DFT results

## a-InGaZnO (In:Ga:Zn = 2:3:1), O atom (bonded to 1 Ga and 3 Zn; 3.02 Å from the defect) at interstitial H (charge -1; as a hydroxyl; nearest metals Zn at 2.3 Å, Zn at 2.4 Å, Ga at 2.5 Å, Ga at 2.6 Å and Zn at 2.7 Å)
LAK on r2SCAN geometries results
remark: such values missed their lab check; a learned potential made the glass; metals trap two of the electrons, and in HSE06 such forms are almost never as stable as charge +1
¹⁷O quadrupolar coupling constant C_Q: -2.03 MHz

## Ru(Me-amd)2(CO)2 adsorbed on Ru(10-15) precovered with 5.9 Si per nm², 1.69 nm² cell, Me-amd: N,N'-dimethylacetamidinate
rev-vdW-DF2 results
remark: an adsorbed state may be short-lived
largest Ru-N bond length inside the adsorbate: 2.16 Å
largest C-N bond length inside the adsorbate: 1.48 Å
r_max(C–C), adsorbate-internal bonds: 1.51 Å
largest Ru-C bond length inside the adsorbate: 1.99 Å
largest C-O bond length inside the adsorbate: 1.24 Å